First-principles data

Compound	Case	Functional	Remark	Magnetic moment of the Co solute [μB]
hcp Ru (21-31) twin grain boundary with Co solute atoms	sitting substitutionally on Ru positions, solute excess counted as 1.07 solute atoms per nm²	r2SCAN meta-GGA	the functionals differ on the solute's moment	1.56
Co substituting for Al at the Σ5 (210)[001] symmetric tilt grain boundary in CsCl-type NiAl	2.73 solute atoms per nm²	DFT-LDA	the functionals differ on the solute's moment	0.67
Co at the Σ9 (114)[1-10] symmetric tilt boundary in face-centred cubic Ir	sitting substitutionally on Ir positions, solute excess counted as 0.8 solute atoms per nm²	DFT (PBEsol)	a lower structure may exist; the functionals differ on the solute's moment	0.95